DFT results

- Ag₄Si [P4̄2₁c], (001)-oriented surface, 8.6 Å film: HSEsol calculated band gap 0.00 eV